Calculated properties

hydroxylated monoclinic ZrO₂ (1̄11) facet with 4.5 μ-OH groups per nm², surface Zr atom (bonded to 6 O; 1.7 Å below the surface's top heavy atom; one of 3 alike) by r²SCAN ΔSCF on r²SCAN+rVV10 geometries (remark: its lab check passed, but had no case like this; its calibration, in a metal, may not carry over; less sure for a transition metal in a compound) → Zr 3d5/2 ionization potential (IP, relative to vacuum, aligned to one experimental line) 185.88 eV